{"formula": "TaNbMoWSe8", "sg": "Pm", "xc": "r2SCAN+D3(BJ)", "average bond length from Nb to its 6 closest atoms [Å]": 2.583, "average bond length from Ta to its 6 closest atoms [Å]": 2.573}